DFT results

compound  case  method  remark  shortest N-Ru bond length between adsorbate and surface [Å]
(CH3)3SiN(CH3)2 adsorbed on bare Ru(10-10)  molecularly adsorbed at 1.09 per nm²  vdW-DF2  at best metastable, as a reacted form is lower in r2SCAN+rVV10  2.54